| Compound | Case | Functional | Remark | Quadrupole coupling C_Q of ¹⁷O [MHz] |
|---|---|---|---|---|
| amorphous In-Ga oxide (In:Ga = 3:1) | O atom (bonded to 3 In at 2.03 to 2.10 Å), defect-free, quenched sample 1 | HSE06 on r2SCAN geometries | such values missed their lab check; a learned potential made the glass | 3.75 |
| non-crystalline InGaZnO4 formed by cooling at 270 kelvin per picosecond | O atom (bonded to 3 In and 1 Zn; 3.94 Å from the defect) at interstitial H (charge -1; as H on metal; nearest metals Ga at 1.6 Å, Zn at 2.3 Å, Zn at 2.5 Å, In at 3.1 Å and Ga at 3.1 Å) | HSE06 on r2SCAN geometries | such values missed their lab check; a learned potential made the glass; usually not the lowest form at this charge | -2.37 |